Calculated properties

PET-OMAD-S (machine-learned potential) predicts that PdSnSe$_{2}$ [R-3m] has a bulk modulus of 83 GPa. PBEsol predicts that TaMoPd10 [C2/m] has a bulk modulus of 219 GPa.